Calculated properties

HSE06+D3 predicts that cubic AlAs4In3 (P-43m) has an energy of formation of -0.34 eV/atom.
r²SCAN+rVV10 gives tetragonal Ag2MgSe4Si (I-4) a calculated band gap of 1.60 eV.
DFT-PBEsol predicts that orthorhombic KLa4O4Te3Tl (Cmmm) has a shear modulus of 22 GPa and a Young's modulus of 55 GPa.
DD-RSH-CAM with spin-orbit coupling gives orthorhombic Al2LaN3 (Cmc2_1) a calculated excess of the least direct gap over the band gap by DD-RSH-CAM of 0.16 eV.